Simulation summary

Formula, Case, Functional, Remark, Decadic logarithm of the rate coefficient in s⁻¹ for reaction out of the adsorbed state at 250 °C
amorphous Ta2O5 with 4.7 OH per nm², "reaction O-[C5H13O2Si]* + HfCl4 → O-HfCl3* + [C5H13O2Si]Cl at a full inhibitor layer of trimethoxy(propyl)silane (bound by Si(nPr)(OMe)3 + H* → SiC5H13O2* + CH4O; 1.6 per nm²), 1.27 nm² cell, gas at 10 Pa", transition-state theory on optB88-vdW//r2SCAN+rVV10, not checked against measurements; one patch of a glass that a learned potential made; the slab has a lower form; with estimated vibrations, -6.2